| Formula | Symmetry | Functional | Result |
|---|---|---|---|
| MgTi5N6 | C2/m | r²SCAN | Ti 3d orbital occupancy per atom 2.4; band center ε_3d − EF of occupied Ti states -4.08 eV; N 2p orbital occupancy per atom 4.3; band center ε_2p − EF of occupied N states -5.06 eV |
| CaPdAg4 | F-43m | r²SCAN | Pd 4d orbital occupancy per atom 9.7; band center ε_4d − EF of occupied Pd states -1.86 eV; Ag 4d orbital occupancy per atom 9.9; band center ε_4d − EF of occupied Ag states -4.97 eV |
| Rb3Ca2I2Cl5 | I4/mmm | r²SCAN+rVV10 | Rb 4p orbital occupancy per atom 6.0; centre of gravity of the occupied Rb 4p states with respect to the top of the valence band -9.59 eV; I 5p orbital occupancy per atom 5.7; centre of gravity of the occupied I 5p states with respect to the top of the valence band -0.47 eV; Cl 3p orbital occupancy per atom 5.8; centre of gravity of the occupied Cl 3p states with respect to the top of the valence band -2.21 eV |
| Mn(NH2SO3)2·4H2O | P2_1/c | r²SCAN+U+rVV10 | N 2p orbital occupancy per atom 4.2; centre of gravity of the occupied N 2p states with respect to the top of the valence band -5.57 eV; H 1s orbital occupancy per atom 0.4; centre of gravity of the occupied H 1s states with respect to the top of the valence band -8.10 eV; Mn 3d orbital occupancy per atom 5.2; centre of gravity of the occupied Mn 3d states with respect to the top of the valence band -1.95 eV |
| Na2InSbCl6 | R3 | r²SCAN+rVV10 | In 5s orbital occupancy per atom 1.9; centre of gravity of the occupied In 5s states with respect to the top of the valence band -1.94 eV; In 5p orbital occupancy per atom 0.8; Sb 5s orbital occupancy per atom 1.9; centre of gravity of the occupied Sb 5s states with respect to the top of the valence band -7.69 eV; Sb 5p orbital occupancy per atom 1.9 |
| Sc2VFe3 | P6_3/mmc | r²SCAN | Sc 3d orbital occupancy per atom 1.9; band center ε_3d − EF of occupied Sc states -1.67 eV; V 3d orbital occupancy per atom 3.9; band center ε_3d − EF of occupied V states -2.00 eV; Fe 3d orbital occupancy per atom 6.8; band center ε_3d − EF of occupied Fe states -2.46 eV |
| Ni2CoTe3 | P2_1/m | r²SCAN+rVV10 | Te 5p orbital occupancy per atom 4.3; band center ε_5p − EF of occupied Te states -3.67 eV |
| RhCuAuIn | Pmmm | r²SCAN | Rh 4d orbital occupancy per atom 8.6; band center ε_4d − EF of occupied Rh states -2.05 eV; Cu 3d orbital occupancy per atom 9.8; band center ε_3d − EF of occupied Cu states -2.61 eV; Au 5d orbital occupancy per atom 9.6; band center ε_5d − EF of occupied Au states -5.02 eV |
| Sr6PtZn | P-31c | r²SCAN | Pt 5d orbital occupancy per atom 9.6; band center ε_5d − EF of occupied Pt states -3.17 eV; Zn 3d orbital occupancy per atom 10; band center ε_3d − EF of occupied Zn states -7.53 eV |
| CuCrSe2 | R3m | r²SCAN | Cu 3d orbital occupancy per atom 9.8; centre of gravity of the occupied Cu 3d states with respect to the top of the valence band -2.33 eV; Cr 3d orbital occupancy per atom 4.8; centre of gravity of the occupied Cr 3d states with respect to the top of the valence band -2.72 eV; Se 4p orbital occupancy per atom 4.7; centre of gravity of the occupied Se 4p states with respect to the top of the valence band -3.87 eV |
| Y2Pd5Ga5 | Pmmm | r²SCAN | Ga 4p orbital occupancy per atom 2.3; band center ε_4p − EF of occupied Ga states -3.48 eV |
| TlUO2(HSeO3)(SeO3) | P2_1/c | r²SCAN | U 5f orbital occupancy per atom 2.6; centre of gravity of the occupied U 5f states with respect to the top of the valence band -1.83 eV; H 1s orbital occupancy per atom 0.3; centre of gravity of the occupied H 1s states with respect to the top of the valence band -6.71 eV; Se 4p orbital occupancy per atom 2.1; centre of gravity of the occupied Se 4p states with respect to the top of the valence band -4.65 eV |